amorphous In-Ga oxide (In:Ga = 1:1), Ga atom (bonded to 4 O; 3.17 Å from the defect) at interstitial H (charge -1; as H on metal; nearest metals In at 1.8 Å, Ga at 2.3 Å, Ga at 2.9 Å, In at 3.0 Å and Ga at 3.2 Å)
functional: DFT (r2SCAN)
remark: such values missed their lab check; a learned potential made the glass; usually not the lowest form at this charge
⁷¹Ga NMR quadrupolar coupling parameter C_Q: -8.8 MHz
electric-field-gradient (EFG) asymmetry η: 0.43

In-Ga-Zn oxide (amorphous, 1:1:4 metal atomic ratio), Ga atom (bonded to 4 O; 3.14 Å from the defect) at an O vacancy holding one H (charge -1; as H on metal; the missing O was bonded to 2 Ga and 1 Zn; nearest metals Ga at 1.8 Å, Zn at 1.9 Å, Ga at 2.7 Å, Ga at 3.1 Å and Ga at 3.4 Å)
functional: LAK on r2SCAN geometries
remark: such values missed their lab check; a learned potential made the glass; it may ionize in a larger cell; metals trap two of the electrons, and in HSE06 such forms are almost never as stable as charge +1
⁷¹Ga NMR quadrupolar coupling parameter C_Q: -9.3 MHz

In-Ga-Zn oxide (amorphous, 2:3:1 metal atomic ratio), Ga atom (bonded to 4 O; 3.26 Å from the defect) at interstitial H (charge +1; as a hydroxyl; nearest metals Ga at 2.6 Å, Zn at 2.6 Å, Ga at 2.6 Å, Ga at 2.9 Å and Ga at 3.3 Å)
functional: LAK on r2SCAN geometries
remark: such values missed their lab check; a learned potential made the glass
⁷¹Ga NMR quadrupolar coupling parameter C_Q: 16.0 MHz

amorphous Ga-Zn-O with Ga:Zn = 1:1, Ga atom (bonded to 5 O at 1.89 to 2.01 Å), sample 2, generated by quenching, no defect introduced
functional: DFT (r2SCAN)
remark: such values missed their lab check; a learned potential made the glass
⁷¹Ga NMR quadrupolar coupling parameter C_Q: 22.8 MHz
electric-field-gradient (EFG) asymmetry η: 0.22

In-Ga-Zn oxide (amorphous, 3:2:1 metal atomic ratio), Ga atom (bonded to 5 O; 2.51 Å from the defect) at interstitial H (charge -1; as a hydroxyl; nearest metals Zn at 2.3 Å, Ga at 2.5 Å, In at 2.7 Å, In at 2.7 Å and In at 2.7 Å)
functional: LAK on r2SCAN geometries
remark: such values missed their lab check; a learned potential made the glass; it may ionize in a larger cell; metals trap two of the electrons, and in HSE06 such forms are almost never as stable as charge +1; includes a lasting rearrangement of the glass
⁷¹Ga NMR quadrupolar coupling parameter C_Q: 11.8 MHz

amorphous InGaZnO4, Ga atom (bonded to 5 O; 3.44 Å from the defect) at interstitial H (charge -1; as a hydroxyl; nearest metals Zn at 2.6 Å, Zn at 2.7 Å, In at 2.7 Å, In at 2.9 Å and Zn at 3.4 Å)
functional: LAK on r2SCAN geometries
remark: such values missed their lab check; a learned potential made the glass; it may ionize in a larger cell; metals trap two of the electrons, and in HSE06 such forms are almost never as stable as charge +1
⁷¹Ga NMR quadrupolar coupling parameter C_Q: 18.4 MHz

In-Ga-Zn oxide (amorphous, 3:1:2 metal atomic ratio), Ga atom (bonded to 5 O at 1.90 to 2.02 Å), sample 2, generated by quenching, no defect introduced
functional: r2SCAN with semicore states
remark: such values missed their lab check; a learned potential made the glass
⁷¹Ga NMR quadrupolar coupling parameter C_Q: 13.9 MHz

In-Ga-Zn oxide (amorphous, 2:2:1 metal atomic ratio), Ga atom (bonded to 4 O at 1.82 to 1.94 Å), sample 1, generated by quenching, no defect introduced
functional: LAK on r2SCAN geometries
remark: such values missed their lab check; a learned potential made the glass
⁷¹Ga NMR quadrupolar coupling parameter C_Q: 20.4 MHz

In-Ga-Zn oxide (amorphous, 4:2:3 metal atomic ratio), Ga atom (bonded to 4 O; 3.95 Å from the defect) at an O vacancy (charge +2; the missing O was bonded to 2 In and 2 Zn; nearest metals Zn at 2.3 Å, In at 2.5 Å, Zn at 2.6 Å, In at 3.1 Å and In at 3.3 Å)
functional: DFT (r2SCAN)
remark: such values missed their lab check; a learned potential made the glass
⁷¹Ga NMR quadrupolar coupling parameter C_Q: 18.6 MHz
electric-field-gradient (EFG) asymmetry η: 0.59

In-Ga-Zn oxide (amorphous, 1:3:2 metal atomic ratio), Ga atom (bonded to 5 O; 3.98 Å from the defect) at interstitial H (charge -1; as H on metal; nearest metals Zn at 1.8 Å, In at 1.8 Å, Ga at 2.6 Å, Zn at 2.9 Å and Zn at 3.0 Å)
functional: LAK on r2SCAN geometries
remark: such values missed their lab check; a learned potential made the glass; usually not the lowest form at this charge
⁷¹Ga NMR quadrupolar coupling parameter C_Q: -14.8 MHz

amorphous Ga2O3 (a-Ga2O3), Ga atom (bonded to 5 O at 1.86 to 2.04 Å), sample 4, generated by quenching, no defect introduced
functional: HSE06 on r2SCAN geometries
remark: such values missed their lab check; a learned potential made the glass
⁷¹Ga NMR quadrupolar coupling parameter C_Q: -17.5 MHz

amorphous In-Ga-O with In:Ga = 1:5, Ga atom (with a share of the trapped electrons; neighbours O at 1.91, 1.92 and 1.93 Å; nearest metal Ga at 2.46 Å; 1.52 Å from the defect) at an O vacancy (charge 0; the missing O was bonded to 3 Ga; nearest metals Ga at 1.5 Å, Ga at 1.6 Å, Ga at 2.2 Å, Ga at 3.5 Å and Ga at 3.9 Å)
functional: LAK on r2SCAN geometries
remark: such values missed their lab check; a learned potential made the glass; the sign means little, as η is near 1
⁷¹Ga NMR quadrupolar coupling parameter C_Q: -25.3 MHz
electric-field-gradient (EFG) asymmetry η: 0.91

amorphous Ga-Zn-O with Ga:Zn = 1:2, Ga atom (bonded to 4 O; 2.46 Å from the defect) at interstitial H (charge +1; as a hydroxyl; nearest metals Zn at 2.3 Å, Zn at 2.4 Å, Ga at 2.5 Å, Zn at 2.5 Å and Zn at 2.6 Å)
functional: DFT (r2SCAN)
remark: such values missed their lab check; a learned potential made the glass
⁷¹Ga NMR quadrupolar coupling parameter C_Q: -11.1 MHz
electric-field-gradient (EFG) asymmetry η: 0.37

amorphous In-Ga-O with In:Ga = 2:1, Ga atom (bonded to 4 O; to 5 O without the defect; 2.51 Å from the defect) at an O vacancy holding one H (charge -1; as H on metal; the missing O was bonded to 3 In and 1 Ga; nearest metals In at 1.7 Å, Ga at 2.2 Å, In at 2.2 Å, Ga at 2.5 Å and Ga at 3.5 Å)
functional: HSE06 on r2SCAN geometries
remark: such values missed their lab check; a learned potential made the glass; metals trap two of the electrons, and in HSE06 such forms are almost never as stable as charge +1
⁷¹Ga NMR quadrupolar coupling parameter C_Q: -26.1 MHz

amorphous In-Ga-O with In:Ga = 3:1, Ga atom (bonded to 4 O at 1.82 to 1.84 Å), sample 3, generated by quenching, no defect introduced
functional: LAK on r2SCAN geometries
remark: such values missed their lab check; a learned potential made the glass
⁷¹Ga NMR quadrupolar coupling parameter C_Q: 14.5 MHz

amorphous In-Ga-O with In:Ga = 1:2, Ga atom (bonded to 5 O; to 4 O without the defect; 3.76 Å from the defect) at an O vacancy (charge 0; the missing O was bonded to 1 In and 3 Ga; nearest metals In at 1.8 Å, Ga at 1.9 Å, Ga at 2.3 Å, Ga at 2.3 Å and Ga at 3.2 Å)
functional: DFT (r2SCAN)
remark: such values missed their lab check; a learned potential made the glass
⁷¹Ga NMR quadrupolar coupling parameter C_Q: -8.9 MHz
electric-field-gradient (EFG) asymmetry η: 0.23